alpha-CaF2, defect pair of lanthanum on the calcium site and sodium on the calcium site, charge 0, atom: Na with 8 F at 2.35 to 2.51 Å, part of the defect
functional: HSE06 ΔSCF on r2SCAN geometries
remark: such values missed their lab check, which had only other elements
Na 1s core-level shift with respect to Na_Ca in the -1 charge state: 0.55 eV